First-principles data

r²SCAN-L run on CV2 [P-3m1, trigonal] finished: near-Fermi-level density of states (DOS, window half-width ≈ 0.4 eV) = 0.572 states/eV per atom
DFT-PBEsol run on PtPdSi2 [Pmc2_1, orthorhombic], substitutional Ge impurity at the Si site (next to 2 Pd, 4 Pt and 2 Si), with 12.5% germanium finished: near-Fermi-level density of states (DOS, window half-width ≈ 0.4 eV) = 0.262 states/eV per atom
hybrid DFT (HSE06) run on Pd9Al2Bi [P4/mmm] finished: near-Fermi-level density of states (DOS, window half-width ≈ 0.4 eV) = 0.411 states/eV per atom
hybrid DFT (HSE06) run on LaSc2O4 [I41/amd], Mo substituting for Sc, 1 in 8 finished: near-Fermi-level density of states (DOS, window half-width ≈ 0.4 eV) = 0.007 states/eV per atom, net spin magnetization integrated over the cell = 1 μB, largest atomic spin magnetic moment = 1.007 μB